Co7Pt in Fm-3m, No. 225, +2% (001) biaxial strain; DFT (PBEsol); volume 11.4 Å3/atom
ZnSiO3 in Cmcm; PBE0; strong-absorption edge at α = 10 × 10⁴ cm⁻¹ 6.906 eV; reflectance (589 nm) 8.537 %; 589 nm refractive index 1.826; k (589 nm) 0.000; 193 nm refractive index 2.086; k (193 nm) 0.081 [experiment: ZnSiO3 (amorphous): refractive index = 1.65 (at 589 nm)]
BaIn2O4 in P2_1/m, No. 11, -0.8% (100) biaxial strain; DFT (r2SCAN); lattice parameter a 6.412 Å; b-axis lattice constant 4.323 Å; c-axis length 8.030 Å; calculated density 6.544 g/cc; nearest-neighbor distance averaged over all atoms 2.239 Å; shortest In–neighbor distance in the first coordination shell 2.158 Å
CuGe2SSe2 in Imm2, No. 44; MACE-MPA-0 (machine-learned potential); formation energy per atom -0.16 eV/atom